Calculated properties

MACE-MPA-0 (machine-learned potential) predicts that SnAgAu2 in Amm2, No. 38 has a lowest optical phonon at the zone centre (negative if imaginary) of 27.52 cm⁻¹.